Calculated properties

| formula | symmetry | case | method | remark | result | measured |
|---|---|---|---|---|---|---|
| auricupride (AuCu₃) | - | (111) surface plane, 6.5 Å thick film | MS2 | doubtful: the k-mesh, or the interpolation on it, may be too coarse | mean density of states in a window of roughly ±0.2 eV centred on E_F 0.492 states/eV per atom | - |
| ZnSnPAs | R3m | (11-20) surface, 6.2 Å film | DFT (PBEsol) | doubtful | mean density of states in a window of roughly ±0.2 eV centred on E_F 0.297 states/eV per atom | - |
| WVS₄ | C2/m, monoclinic | - | PBE+D3(BJ) | - | mean density of states in a window of roughly ±0.4 eV centred on E_F 0.445 states/eV per atom | - |
| SnCuS₂ | P4mm, tetragonal | two-dimensional structure, 3L | rev-vdW-DF2 | doubtful | work function φ 4.4 eV | - |
| InGaSe2 | Cm | sheet, 1 layer | r²SCAN+rVV10 | doubtful | E_vac − E_VBM 5.5 eV | - |
| Fe₃Ni₂ | R-3m, rhombohedral | (0001) surface plane, 12.3 Å thick film | DFT (LDA) | doubtful: it includes the strain energy of another functional's geometry | surface energy 3.1 J/m^2 | - |
| CsRbCl2 | P-3m1 | - | DFT (PBEsol) | - | heat of formation -2.0 eV atom⁻¹ | - |
| CrB-type YGe | Cmcm, orthorhombic | (010) surface plane, 16.1 Å thick film | DFT (PBEsol) | - | mean density of states in a window of roughly ±0.2 eV centred on E_F 0.536 states/eV per atom | - |
| face-centered cubic Ni | - | (001) surface plane, 6.9 Å thick film | MEAM (force field) | - | surface energy 1.9 J/m^2 | Ni (fcc, Fm-3m): mean surface energy 2.27 J/m² (value for 0 K) |
| HfTiSi₄ | F222, orthorhombic | (110) surface plane, 4.3 Å thick film | DFT (PBE) | - | mean density of states in a window of roughly ±0.2 eV centred on E_F 0.484 states/eV per atom | - |
| GaAl₃N₄ | P3m1, trigonal | In on the Ga site (In_Ga), 1 out of 4 | revPBE | doubtful: it includes the strain energy of another functional's geometry | ΔE_sub 2.0 eV | - |
| NaLiGa₂Te₄ | I-4, tetragonal | (100) surface plane, 10.1 Å thick film | HSE06@PBE | - | E_vac − E_VBM 5.7 eV | - |
| Ge₂SSe | R3m, rhombohedral | - | DFT (LDA) | - | lattice constant a 3.818 Å; unit-cell parameter c 19.13 Å | - |
| HgGaAlO₄ | R3m, rhombohedral | (11-20) surface plane, 4.7 Å thick film | DFT (PBEsol) | - | calculated energy gap 1.8 eV | - |
| diamond-cubic Ge | Fd-3m | (111) surface, 9.9 Å film, hydrogen-capped | DFT (LDA) | - | calculated energy gap 0.7 eV | - |
| BaTiTe₂H₂ | Pmm2, orthorhombic | +0.75% biaxial strain in the (100) plane, indexed on the ordered cell | HSEsol | - | calculated widest gap in the density of states around E_F 0.593 eV; calculated occupied-unoccupied gap 0.593 eV | - |
| GaTaO₄ | I4₁/amd, tetragonal | (110) surface plane, 9.1 Å thick film | PET-MAD-S 1.6 (machine-learned potential) | - | surface energy 1.2 J/m^2 | - |
| TiTaW2Mo4 | R-3m | Hf substituting for Ti, 1 in 4 | DFT (r2SCAN) | - | mean density of states in a window of roughly ±0.4 eV centred on E_F 0.578 states/eV per atom | - |
| Pb₅S₄Se | Immm, orthorhombic | - | DFT (PBE) | - | elastic-constant Debye temperature T_D 216.5 K | - |
| ScLa₂FeO₆ | R-3, rhombohedral | - | DFT (PBEsol) | not the ground state; doubtful | atomic volume 12 Å^3/atom | - |
| IrWO₅ | Pm, monoclinic | - | DFT (LDA) | - | atomic volume 13 Å^3/atom | - |
| α-Si3N4 | P31c | O substituting for N (site 4 of 4), 1 in 16 | DFT (r2SCAN) | doubtful: it includes the strain energy of another functional's geometry | ΔE_sub 1.7 eV | - |
| cubic perovskite CsCaF3 | Pm-3m | neutral Ca-on-Cs antisite, 35-atom cell | DFT (PBE) | - | average outward displacement of the defect's nearest neighbors -0.004 Å; maximum displacement of a host atom from its unrelaxed position 0.542 Å | - |
| GeCrTe3 | - | Al substituting for Cr in a sheet, 25% Al | DFT (PBE) | - | calculated widest gap in the density of states around E_F 0.576 eV; calculated occupied-unoccupied gap 0.576 eV | - |
| CuPt-type InGaP₂ | - | Pb on the In site (Pb_In), 1 out of 7 | DFT (PBEsol) | - | calculated widest gap in the density of states around E_F 0.490 eV; calculated occupied-unoccupied gap 0.000 eV | undoped Ga0.5In0.5P (CuPt-ordered, R3m): band gap 1.85 eV (298 K, ordered alloy, smallest gap observed) |
| Cd₄Hg₂S₅Te | P1, triclinic | neutral Cd monovacancy (V_Cd) (site 1 of 4), supercell of 24 atoms | DFT (PBE) | - | average outward displacement of the defect's nearest neighbors -0.051 Å; maximum displacement of a host atom from its unrelaxed position 0.206 Å | - |
| sinoite (Si₂N₂O) | - | neutral N monovacancy (V_N), supercell of 40 atoms | DFT (PBE) | - | average outward displacement of the defect's nearest neighbors -0.090 Å; maximum displacement of a host atom from its unrelaxed position 0.289 Å | - |
| beta-Sn3N4 | P63/m | neutral Sn vacancy, 28-atom cell, N-rich | PET-OMat-S (machine-learned potential) | - | E_f 8.6 eV | - |
| Mo₄S₅Se₃ | P3m1, trigonal | neutral Se-on-Mo antisite (Se_Mo) (site 4 of 4), supercell of 36 atoms | PBE+D3(BJ) | doubtful | total magnetic moment per cell 0.388 μB; max. atomic spin moment m_s 0.127 μB | - |
| SiWO₄ | Cmmm, orthorhombic | (100) surface plane, 12.7 Å thick film | DFT (LDA) | - | mean density of states in a window of roughly ±0.2 eV centred on E_F 0.131 states/eV per atom | - |
| TiHf2NbO8 | C2/m | - | HSEsol | - | max. atomic spin moment m_s 0.663 μB | - |
| Al₂CS | R3m, rhombohedral | (11-20) surface plane, 5.1 Å thick film | DFT (PBEsol) | doubtful: the gap is so narrow that the bands may be crossed or inverted | calculated energy gap 0.0 eV | - |